Simulation summary

Q: What does transition-state theory on HSE06-D3(BJ)//r2SCAN+rVV10 give for the etch step (*Si)(*SiH)2SiF + HF(g) → (*SiH)2SiF2 + *SiH (HF breaking the Si-Si back bond) on H-Si(110) surface with each top Si atom singly terminated (1.25 nm² surface cell) (remark: r2SCAN+rVV10 missed its lab check on barriers)?
A: The log10 of the rate of crossing the barrier in s⁻¹ (from the gas at 1 Torr, per free site, 25 °C) is -23.5, the log10 of the rate of crossing the barrier in s⁻¹ (from the gas at 1 Torr, per free site, 250 °C) is -12.0, the log10 of the rate of crossing the barrier in s⁻¹ (from the gas at 1 Torr, per free site, 600 °C) is -5.8, the log10 of the rate constant of crossing the barrier in s⁻¹ (from the adsorbed state, 25 °C) is -18.4 and the log10 of the rate constant of crossing the barrier in s⁻¹ (from the adsorbed state, 250 °C) is -5.3.

Task: estimate the transition-state theory on HSE06-D3(BJ)//r2SCAN+rVV10 result for the reaction O-GaMe2* + O3 → O-GaMe(CH2-OOOH)* (oxidant's insertion; following O-H* + GaMe3 → O-GaMe2* + CH4; the grafted Ga is bonded to one O and one OH of the surface) on SiO₂(101) surface (α-cristobalite) bearing 4.9 OH/nm² as single silanols (1.63 nm² surface cell) (remark: not checked against measurements; one determinant describes ozone poorly).
Answer: log10 of the rate of crossing the barrier in s⁻¹ (from the gas at 1 Torr, per free site, 100 °C) -3.9, log10 of the rate of crossing the barrier in s⁻¹ (from the gas at 1 Torr, per free site, 200 °C) -2.7, log10 of the rate of crossing the barrier in s⁻¹ (from the gas at 1 Torr, per free site, 300 °C) -1.9 and log10 of the rate of crossing the barrier in s⁻¹ (from the gas at 1 Torr, per free site, 400 °C) -1.2